Calculated properties

[PBEsol] tetragonal RuLaSi [No. 129], substitutional Cu impurity at the Ru site (CuRu), 1 out of 8: electronic DOS in a window of about ±0.4 eV centered on the Fermi energy = 0.648 states/eV per atom
[r²SCAN] monoclinic Hf3CN2 [No. 15]: unit cell dimension a = 5.598 Å, b-axis lattice constant = 9.680 Å, c lattice constant = 5.593 Å
[MACE-MPA-0+D3(BJ) (machine-learned potential)] ScSbSe2Te [R3m]: single-crystal elastic constant C44 = 30.37 GPa, ν_VRH = 0.259
[PBE] tetragonal HfCaO2Te [No. 107]: formation energy per atom = -2.59 eV atom⁻¹
[MS2] cubic TaHf3C4 [No. 215]: electronic DOS in a window of about ±0.4 eV centered on the Fermi energy = 0.299 states/eV per atom
[HSE06] monoclinic TiSc2SiO7 (010) [No. 8], slab thickness = 4.3 Å: theoretical smallest valence-to-conduction band gap at the same k-point = 5.044 eV
[r²SCAN] tetragonal ordered Ga0.5Al0.5P0.25As0.75 [No. 115]: unit cell dimension a = 3.980 Å, c lattice constant = 11.21 Å
[SCAN] hexagonal ordered W0.5Mo0.5STe [No. 187]: theoretical gap between the highest occupied and lowest unoccupied levels = 0.000 eV